We ran PET-OMAD-S (machine-learned potential) on Ga4BAs5 (space group I-4m2) (remark: without LO-TO splitting) and found that its highest optical phonon frequency at Γ is 561 cm^-1. We ran PBEsol on LuSeO3F (space group P21/m) and found that its calculated E$_{g}$ (direct) is 3.904 eV.